{"compound": "free-standing Hf0.5Zr0.5O2 slab (parent phase: tetragonal P42/nmc, orientation: (100), cation layers: 8)", "system": "orientation given in the axes of a 3.6 × 3.6 × 5.2 Å cell, Hf planes alternating with Zr planes, 1 NH3 per surface, in-plane cell area 37 Å²", "method": "LDA on r²SCAN+rVV10 geometries", "remark": "not checked against measurements", "polymorph energy of the bulk from which the slab was cut, measured from the monoclinic (P21/c) bulk [meV per cation]": 84.5}
{"compound": "isolated slab with 2 metal-atom layers built from bulk ferroelectric Pca21 ZrO2 in the (001) orientation", "system": "polar axis: c, adsorbed H2O: 2 per face, cell area: 27 Å²", "method": "HSE06 on r²SCAN+rVV10 geometries", "remark": "not checked against measurements", "polymorph energy of the bulk from which the slab was cut, measured from the monoclinic (P21/c) bulk [meV per cation]": 62.7}